Simulation summary

Crystal; Space group; System; Functional; Remark; Result
Au3CuS2; I41/amd; -; HSE; -; electron effective mass 0.23 m_e
Ti2FeAuCo2Al2; P-4m2; +1.5% biaxial strain in the (001) plane; r²SCAN; -; "electronic DOS in a window of about ±0.4 eV centered on the Fermi energy 0.425 states/eV per atom; DOS spin polarization near EF 10.51 %; largest local magnetic moment (spin contribution) 1.486 μ_B"
RbK4AuAs2; R-3m; -; GGA-PBEsol; -; volume per atom 31.8 Å3/atom
Ti3Cu4SiGe; P-62m; -; GGA-PBEsol; -; volume per atom 13.6 Å3/atom
W5Si3; I4/mcm; at 3 GPa; HSE; -; volume per atom 14.1 Å3/atom
fluorotribromomethane; Pnma; at 6 GPa; GLLB-SC; -; computed E_gap 5.07 eV
MgMnSn2O6; R3; -; SevenNet-l3i5 (machine-learned potential); -; "polycrystalline shear modulus in the Voigt-Reuss-Hill approximation 57.90 GPa; VRH Young's modulus 152.5 GPa; c11 251.8 GPa; c12 123.3 GPa; c13 82.58 GPa; c33 191.7 GPa"
MoFe2Pt; I-4m2; -; GGA-PBEsol; doubtful; "lattice constant a 3.689 Å; c lattice constant 7.566 Å; ρ 12.99 g/cm³; mean nearest-neighbour (NN) spacing 2.609 Å"
BeHgGe2P4; Fmm2; -; HSE; -; energy relative to the I-4 ordering 7.646 meV per atom
Sr4Zn8SnGeSi6; I-42m; at 5 GPa; r²SCAN; -; volume per atom 18.6 Å3/atom
ScNiBi2; P4/nmm; -; r²SCAN; -; volume per atom 22.3 Å3/atom
PdAgSn4; P4/mmm; -; LDA; -; computed E_gap 0.00 eV